Simulation summary

Q: What does HSEsol give for Pb3HgSe3Te (space group No. 160)?
A: The CBM effective mass is 0.18 m_0.

Q: What does DFT-r2SCAN give for ZnC4H4Se4 (space group No. 5) (remark: doubtful)?
A: The CBM effective mass is 1.86 m_0.

Q: What does TM give for LiIn2SbTe2 (space group I-4m2)?
A: The CBM effective mass is 0.09 m_0.

Task: estimate the mTASK result for Al5P2Sb3 (space group No. 44) (remark: doubtful).
Answer: CBM effective mass 0.41 m_0

Task: estimate the DFT (LDA) result for Mg2PbGeP2As2 (space group No. 5).
Answer: CBM effective mass 0.08 m_0

Task: estimate the DFT-r2SCAN result for ZrIrSb (space group F-43m).
Answer: CBM effective mass 0.41 m_0

Q: What does DFT-PBEsol give for Rb2K2Sr3CaP4 (space group No. 42)?
A: The CBM effective mass is 0.26 m_0.

Q: What does DFT-HSE06 give for RbBrCl2 (space group No. 166)?
A: The CBM effective mass is 0.96 m_0.